First-principles data

* 4H-silicon carbide in P63mc, defect pair of a C-on-Si antisite and a native C interstitial, 4H polytype, charge -1, spin 1/2, on the quasi-cubic site of Si, about Cs symmetry, nucleus: C with 1 C at 1.51 Å and 3 Si at 1.83 to 1.94 Å, 1.51 Å from the atom with the most spin: DFT-HSE06 principal ¹³C hyperfine value (smallest in size) -17.3 MHz, principal ¹³C hyperfine value (middle in size) -24.5 MHz, principal ¹³C hyperfine value (largest in size) -26.2 MHz, core-polarization part of the isotropic ¹³C hyperfine coupling 0.32 MHz